When the reaction N-GaMe2* + N2H4 → N-GaMe(NHNH2)* + CH4 (co-reactant's ligand exchange; following N-H* + GaMe3 → N-GaMe2* + CH4; the grafted Ga is bonded to one N and one NH2 of the surface) on β-Si3N4(0001) slab with 6.0 NH2 and 6.0 NH surface sites per nm² (1.50 nm² surface cell) is calculated with r²SCAN+rVV10, the outward dipole of the supercell after the reaction and removal of any gaseous by-product, minus that of the pre-reaction surface is 0.31 e Å. When a free-standing 0.62 nm diameter [0001] nanowire of Pt2Al3 [P-3m1] (10 atoms per repeat, as Al6Pt4) is calculated with RPBE on rescaled r²SCAN geometries, the computed band gap is 0.19 eV. When Ni at an interstitial site in rutile tin dioxide [P42/mnm, tetragonal] (q = +2, S = 2/2, n_def = 1×10²⁰ cm⁻³, without phonon–carrier scattering, orientational average) is calculated with PBEsol (partly with r²SCAN force constants) + T-matrix and Boltzmann transport (remark: the same calculation in r2SCAN missed its lab check on dopants that give free carriers; the defect's scattering is probably a little low; leaves out scattering by the defect's spin or reorientation), the lattice thermal conductivity κ_L at 200 K is 40.3 W/mK, the lattice thermal conductivity κ_L at 400 K is 21.1 W/mK and the lattice thermal conductivity κ_L at 600 K is 14.3 W/mK. When In-site Mg paired with In-site Ti in cubic indium oxide (charge state 0, on the In site with 6 O neighbors at 2.18 Å and the In site with 6 O neighbors at 2.13–2.23 Å) is calculated with r2SCAN, the QTAIM charge of a single O atom 3.0 Å away from the defect centre is -1.28 e, the O Bader charge (mean of 2 atoms, 3.5 Å from defect centre) is -1.33 e, the QTAIM charge of a single O atom 3.6 Å away from the defect centre is -1.27 e, the QTAIM charge of a single In atom 4.3 Å away from the defect centre is 1.92 e, the QTAIM charge of a single In atom 4.4 Å away from the defect centre is 1.92 e and the QTAIM charge of a single In atom 4.9 Å away from the defect centre is 1.92 e. We ran r²SCAN+rVV10 on a P atom (in ClOP; bonded to O and Cl, and to 2 O of the surface) of the adsorbed product of the step O-H* + O-POCl2* → (O)2POCl* + HCl (earlier: POCl3 binds at O-H and loses Cl as HCl) on amorphous SiO2 with 4.1 OH groups/nm² (adsorbate coverage of 0.69 per nm²) (remark: one small patch, and a learned potential made the glass; the surface is metastable, as it has a lower form; the product may have lower forms) and found that its internuclear distance of the phosphorus-oxygen bond is 1.47 angstrom, its internuclear distance of the phosphorus-chlorine bond is 2.00 angstrom, its P(adsorbate)-O(surface) bond distance is 1.56 angstrom and its perpendicular height above the outermost heavy atom of the adsorbate-free substrate is 0.3 angstrom. When O-site N paired with H at an interstitial site in tetragonal tin monoxide (charge 0, atom: O with 4 Sn at 2.10 to 2.26 Å, 4.0 Å from the defect) is calculated with PBEsol ΔSCF on r²SCAN geometries (remark: such values missed their lab check), the ΔE_B(O 1s) relative to the perfect crystal is 0.32 eV. We ran r2SCAN on interstitial Ga near the interface in model 2 of a-SiO2 on a-InGaZnO4 (0.5 Å into the amorphous InGaZnO4 from interface 2, bonded to 5 O at charge +3, bonded to 1 In + 3 O at charge +1) (remark: one site in one model; a metastable level in HSE06; the glass itself may hold the carrier; includes a wider rearrangement of the stack; the defect moves or rebonds away from this site; not converged with the cell's size; the same calculation in HSE06 missed its lab check) and found that its (+2/+1) charge transition level above the VBM of amorphous InGaZnO4 is 1.10 eV. When a lone Pb ad-atom on Al(111) is calculated with r²SCAN+rVV10 (remark: this method missed its lab check on metal adatoms), the adsorption energy referenced to the isolated gas-phase atom (negative if bound) is -2.984 eV.